DFT results

With DFT (PBEsol), we obtain for PZT 50/50 (Pb$_2$ZrTiO$_6$) in P4/mmm a computed E$_g$^dir of 2.200 eV.

Calculations on Al2 Ni1 Ru1 in P4/mmm ((001) plane strained biaxially by -1%) with DFT (PBEsol) yield a computed bandgap of 0.00 eV.

With DFT (PBE), we obtain for Sb1 Se2 Te2 Ti1 in Pm a D(E) averaged from about 0.2 eV below to about 0.2 eV above E$_F$ of 0.375 states/eV per atom.

With r²SCAN+D3(BJ), we obtain for Al1 As4 B3 in Imm2 a volume of 20.2 A^3/atom.

With PBE+D3(BJ), we obtain for Pt3 Se8 V1 in P$\bar{3}$m1 (under uniaxial strain of -2% in the [1$\bar{1}$00] direction) a volume of 19.9 A^3/atom.

With PET-OMAD-S (machine-learned potential), we obtain for N2 Pb1 Ti1 in P4/nmm a lowest zone-center optical phonon frequency (negative if imaginary) of 11.59 cm-1.

With r2SCAN meta-GGA, we obtain for C2 N3 Nb3 Zr2 in R3m (external pressure of 3 GPa) a unit-cell parameter a of 3.189 Å, a lattice parameter c of 38.86 Å, a mass per unit volume of 7.673 g/cc, a mean nearest-neighbor separation of 2.228 Å, a distance from nitrogen to the closest atom in its first coordination shell of 2.235 Å and a longest N–neighbour distance in the first coordination sphere of 2.310 Å.

With MACE-MPA-0 (machine-learned potential), we obtain for GaAlN2 in I41/amd an E − E(P2/m) of -5.02 meV per atom.

With PBE+D3(BJ)+SOC, we obtain for rock salt cesium iodide ((001) plane strained biaxially by -3%) a computed bandgap of 3.81 eV. When unstrained CsI (Pm-3m) is measured, the band gap is 6.2 eV.

Calculations on Hg1 N2 Si1 in R3m with PET-OMAD-S (machine-learned potential) yield a C44 of 45.42 GPa, a ν$_{VRH}$ of 0.339, a polycrystalline longitudinal elastic wave velocity v$_l$ of 5.195 km/s, a transverse sound velocity v$_t$ of the polycrystalline aggregate of 2.566 km/s and a Debye temperature derived from elastic moduli of 372.2 K.

Calculations on BaSnGe3O9 in P-6c2 (+3.6% biaxial strain in the (10-10) plane, other dimensions held) with MACE-MPA-0 (machine-learned potential) yield a strain energy per atom of 26.11 meV per atom and an avg. in-plane stress (+ = tension) of 6.761 GPa.

With DFT (PBE), we obtain for NaLiTa2O4 in P-3m1 (+0.8% biaxial strain in the (0001) plane) a strain energy per atom of 2.081 meV per atom and an avg. in-plane stress (+ = tension) of 3.961 GPa.

Calculations on hexagonal close-packed nickel ((0001) plane strained biaxially by +1.5%) with PET-OMat-S (machine-learned potential) (remark: without LO-TO splitting) yield a maximum zone-center phonon frequency (no LO-TO splitting) of 290 cm-1.

Calculations on CsCl-type MgY (starting from the CsCl-type structure) with RPBE yield a K$_0$ of 40 GPa. In experiments on it, the bulk modulus is 42 GPa (Voigt average from measured stiffnesses).

With PET-OMAD-S (machine-learned potential), we obtain for Na3Cu3NAs in Pmmm a volume of 25.7 A^3/atom.

With DFT (PBEsol), we obtain for delafossite copper indium oxide in R$\bar{3}$m ((10$\bar{1}$0) plane strained biaxially by +0.5%) an electron band mass of 0.48 mₑ.